Computed values

CaTi2O4 (#63), applied [100]–[001] shear of +4.5% | PBEsol+DMFT | largest lasting moment of a d shell in the paramagnet 0.223 μB | largest instantaneous moment of a d shell 1.335 μB | mass enhancement of the quasiparticles 1.447
YMn2SnSi (#107), -1% strain applied along the [110] axis | PBEsol+DMFT | largest lasting moment of a d shell in the paramagnet 2.336 μB | largest instantaneous moment of a d shell 2.849 μB
MnPd2In (#139) | PBEsol+DMFT | largest lasting moment of a d shell in the paramagnet 3.883 μB | largest instantaneous moment of a d shell 3.972 μB
A15 V3Sn | PBEsol+DMFT | largest lasting moment of a d shell in the paramagnet 0.411 μB | largest instantaneous moment of a d shell 1.961 μB | mass enhancement of the quasiparticles 1.435
SrCuO2 (#63), applied [001]–[100] shear of +2.25% | PBEsol+DMFT | largest lasting moment of a d shell in the paramagnet 0.797 μB | largest instantaneous moment of a d shell 0.923 μB
CoNiP (#129), (100) plane strained biaxially by +1.5% | PBEsol+DMFT | largest lasting moment of a d shell in the paramagnet 0.042 μB | largest instantaneous moment of a d shell 1.388 μB | mass enhancement of the quasiparticles 1.316
Co6CuAg (#25), pressure: 5 GPa | PBEsol+DMFT | largest lasting moment of a d shell in the paramagnet 1.276 μB | largest instantaneous moment of a d shell 1.744 μB | mass enhancement of the quasiparticles 3.180
VCd3 (#221) | PBEsol+DMFT (remark: not the ground state) | largest lasting moment of a d shell in the paramagnet 3.864 μB | largest instantaneous moment of a d shell 4.008 μB
Ti3S4Te2 (#164), (0001) plane strained biaxially by -2.25% | PBEsol+DMFT | largest lasting moment of a d shell in the paramagnet 0.108 μB | largest instantaneous moment of a d shell 1.531 μB | mass enhancement of the quasiparticles 1.088
RbTiBr3 (#194), (11-20) plane strained biaxially by -1.6% | PBEsol+DMFT | largest lasting moment of a d shell in the paramagnet 1.379 μB | largest instantaneous moment of a d shell 1.844 μB | mass enhancement of the quasiparticles 3.588
PbTiSe3 (#38), with the lattice vectors of PbHfSe3 | PBEsol+DMFT | largest lasting moment of a d shell in the paramagnet 0.006 μB | largest instantaneous moment of a d shell 1.494 μB
Co2Ir2CuRu2 (#6) | PBEsol+DMFT | largest lasting moment of a d shell in the paramagnet 1.278 μB | largest instantaneous moment of a d shell 1.763 μB | mass enhancement of the quasiparticles 2.117